Computed values

When La2CdCl8 in C2/m is calculated with r2SCAN+rVV10, the nearest neighbours (Cd–Cl) is 2.65 Å and the nearest neighbours (La–Cl) is 2.77 Å.

When BaO6 in C2/c is calculated with r2SCAN meta-GGA, the nearest neighbours (O–O) is 1.26 Å and the nearest neighbours (Ba–O) is 2.67 Å.

When SrZn in P63/mmc is calculated with r2SCAN+rVV10, the nearest neighbours (Zn–Zn) is 2.58 Å and the nearest neighbours (Sr–Zn) is 3.29 Å.

When trirutile Ta2CrO6 in P4_2/mnm is calculated with r2SCAN meta-GGA, the nearest neighbours (Cr–O) is 1.97 Å and the nearest neighbours (Ta–O) is 2.00 Å.

We ran r2SCAN+U+rVV10 on TiPaCl6 in C2/m and found that its nearest neighbours (Ti–Cl) is 2.54 Å and its nearest neighbours (Pa–Cl) is 2.65 Å.

We ran r2SCAN+rVV10 on Th3P4-type La3Se4 and found that its nearest neighbours (La–Se) is 3.06 Å.

We ran r2SCAN+rVV10 on GaZnSr3 in Cmcm and found that its nearest neighbours (Sr–Ga) is 3.29 Å and its nearest neighbours (Sr–Zn) is 3.31 Å.

We ran r2SCAN+rVV10 on CsAg3Se2 in C2/m and found that its nearest neighbours (Ag–Se) is 2.60 Å and its nearest neighbours (Cs–Se) is 3.61 Å.

When BiInSe in Pnma is calculated with r2SCAN+rVV10, the nearest neighbours (In–Se) is 2.65 Å and the nearest neighbours (Bi–In) is 2.88 Å.

When SnCrSe4 in C2/m is calculated with r2SCAN+rVV10, the nearest neighbours (Cr–Se) is 2.52 Å and the nearest neighbours (Sn–Se) is 2.68 Å.

When Fe2YO4 in R-3m is calculated with r2SCAN meta-GGA, the nearest neighbours (Fe–O) is 1.95 Å and the nearest neighbours (Y–O) is 2.27 Å.

When monoclinic wolframite-type CuWO4 in P2/c is calculated with r2SCAN meta-GGA, the nearest neighbours (W–O) is 1.78 Å and the nearest neighbours (Cu–O) is 1.96 Å.

When Mo6DyS8 in R-3 is calculated with r2SCAN meta-GGA, the nearest neighbours (Mo–S) is 2.41 Å and the nearest neighbours (Dy–S) is 2.70 Å.

When La2C in R-3m is calculated with r2SCAN+rVV10, the nearest neighbours (La–C) is 2.59 Å.

When Cu2WTe4 in P-42m is calculated with r2SCAN+rVV10, the nearest neighbours (Cu–Te) is 2.57 Å and the nearest neighbours (W–Te) is 2.57 Å.

When ScPSe3S in P-1 is calculated with r2SCAN+rVV10, the nearest neighbours (P–S) is 2.07 Å, the nearest neighbours (P–Se) is 2.16 Å and the nearest neighbours (Sc–S) is 2.66 Å.

We ran r2SCAN+rVV10 on Cu2SiTe3 in Cc and found that its nearest neighbours (Si–Te) is 2.51 Å and its nearest neighbours (Cu–Te) is 2.53 Å.

We ran r2SCAN+rVV10 on RuAg2Br6 in R-3 and found that its nearest neighbours (Ru–Br) is 2.49 Å and its nearest neighbours (Ag–Br) is 2.79 Å.

When PbHI3 in P-1 is calculated with r2SCAN+rVV10, the nearest neighbours (H–I) is 1.67 Å and the nearest neighbours (Pb–I) is 3.12 Å.

When TiLuO3 perovskite is calculated with r2SCAN+U, the nearest neighbours (Ti–O) is 2.01 Å and the nearest neighbours (Lu–O) is 2.17 Å.

We ran r2SCAN+rVV10 on Re2RaO8 in P-3m1 and found that its nearest neighbours (Re–O) is 1.72 Å and its nearest neighbours (Ra–O) is 2.74 Å.

We ran r2SCAN+rVV10 on AlGaBa2 in R3m and found that its nearest neighbours (Ga–Al) is 2.58 Å, its nearest neighbours (Ba–Al) is 3.54 Å and its nearest neighbours (Ba–Ga) is 3.54 Å.

When Co3Bi2S2 in C2/m is calculated with r2SCAN+rVV10, the nearest neighbours (Co–S) is 2.14 Å and the nearest neighbours (Co–Bi) is 2.69 Å.

We ran r2SCAN+rVV10 on Na2B12I12 in P-1 and found that its nearest neighbours (B–B) is 1.78 Å, its nearest neighbours (B–I) is 2.16 Å and its nearest neighbours (Na–I) is 3.20 Å.

When Ba3BiIr2O9 in C2/c is calculated with r2SCAN meta-GGA, the nearest neighbours (Ir–O) is 1.97 Å, the nearest neighbours (Bi–O) is 2.27 Å and the nearest neighbours (Ba–O) is 2.76 Å.

We ran r2SCAN meta-GGA on ThP2 in Pnma and found that its nearest neighbours (P–P) is 2.39 Å and its nearest neighbours (Th–P) is 2.93 Å.

We ran r2SCAN+rVV10 on AlGa3Sb4 in P-43m and found that its nearest neighbours (Ga–Sb) is 2.65 Å and its nearest neighbours (Al–Sb) is 2.66 Å.

We ran r2SCAN+rVV10 on PaTl2RbCl8 in P2/m and found that its nearest neighbours (Pa–Cl) is 2.53 Å, its nearest neighbours (Tl–Cl) is 2.89 Å and its nearest neighbours (Rb–Cl) is 3.31 Å.

We ran r2SCAN+rVV10 on lecontite (NH4NaSO4·2H2O) and found that its nearest neighbours (H–O) is 0.97 Å, its nearest neighbours (N–H) is 1.03 Å, its nearest neighbours (S–O) is 1.47 Å and its nearest neighbours (Na–O) is 2.32 Å.

When Cs3LaN18 in P-1 is calculated with r2SCAN meta-GGA, the nearest neighbours (N–N) is 1.16 Å, the nearest neighbours (La–N) is 2.57 Å and the nearest neighbours (Cs–N) is 3.15 Å.

When gamma-MoBi2O6 is calculated with r2SCAN meta-GGA, the nearest neighbours (Mo–O) is 1.76 Å and the nearest neighbours (Bi–O) is 2.18 Å.

When NaCl·H2O in Pmma is calculated with r2SCAN+rVV10, the nearest neighbours (O–H) is 0.98 Å, the nearest neighbours (H–Cl) is 2.21 Å and the nearest neighbours (Na–O) is 2.34 Å.